compound & symmetry & case & lab value & theory & remark & electron affinity [eV] \\
\hline
AlBN$_{2}$ & - & slab cut parallel to the (11$\bar{2}$0) plane, about 7 Å thick & - & PBE+D3(BJ) & - & 2.51 \\
ZnBi (001) surface & Pbca, No. 61 & 8.3 Å film & - & r2SCAN+D3(BJ) & - & 3.96 \\
rhombohedral GeTe (11$\bar{2}$0) surface & - & 4.2 Å film & GeTe (R3m): electron affinity = 4.2 eV (2e+20 carriers per cm³, from Al-Al2O3-GeTe junction, tunnelling) & DFT-PBE & - & 4.07 \\
BN & - & slab cut parallel to the (110) plane, about 9 Å thick, with Al for the outermost B & - & DFT-r2SCAN & - & 2.43 \\
TiO2-II & Pbcn & (001) surface, 9.8 Å film & TiO2 (rutile, P42/mnm): electron affinity = 3.9 eV (approximate) & DFT (LDA) & - & 4.82 \\
baddeleyite-type HfO$_{2}$ (010) surface & - & 10.3 Å film & HfO2 (phase not stated): electron affinity = 2.5 eV & HSE06@PBE & - & 1.57 \\
tetragonal AgInSe$_{2}$ (110) surface & - & 6.4 Å film & - & HSEsol & - & 4.11 \\
BaBrI & - & isolated sheet & - & HSEsol & doubtful & 2.41 \\
Sc4S3Se3 & - & sheet & - & DFT-HSE06 & - & 4.65 \\
CrF$_{3}$ (10$\bar{1}$0) surface & R$\bar{3}$c, No. 167 & 7.1 Å film & - & DFT-r2SCAN & - & 5.74 \\
SnGeSe2 & Pmc21 & sheet, 2 layers & - & rVV10 & doubtful & 4.16 \\
BaSrF$_{4}$ (11$\bar{2}$0) surface & R$\bar{3}$m, No. 166 & 4.3 Å film & - & HSE06@PBE & - & 0.96 \\
IrSbTe (100) surface & Pca2$_{1}$, No. 29 & 6.4 Å film & - & DFT-PBE & - & 4.36 \\
Mo$_{2}$SSe$_{3}$ & Cm, No. 8 & isolated sheet, 2 layers & - & DFT (LDA) & doubtful & 4.05 \\
CdTiCl$_{6}$ & C2, No. 5 & isolated sheet, 1 layer & - & LAK & - & 5.82 \\
PbSeO$_{3}$ & P2$_{1}$/m, No. 11 & isolated sheet, 1 layer & - & rVV10 & - & 2.58 \\